Calculated properties

CaPdF5 (C2/c) | SevenNet-0 (machine-learned potential) | volume 16 Å³ per atom
SrIr2Ge2 (I4/mmm) | rev-vdW-DF2 | volume 19 Å³ per atom